Computed values

| compound | system | functional | remark | initial-state ΔBE(O 1s) vs. the O mean in the defect-free film [eV] | defect-induced initial-state shift in the O 1s binding energy of the same atom [eV] |
|---|---|---|---|---|---|
| InGaZnO4 in a low-density amorphous state at 5.24 g/cm³ | O atom (bonded to 2 In and 2 Zn; 3.19 Å from the defect) at interstitial H (charge +1; as a hydroxyl; nearest metals In at 2.6 Å, Zn at 2.6 Å, Ga at 2.7 Å, In at 2.8 Å and Zn at 2.8 Å) | DFT (r2SCAN) | not checked against measurements; a learned potential made the glass; without the cell's charged background, about 0.2 eV higher per unit of positive charge; with the core hole its sign may differ | 0.08 | 0.38 |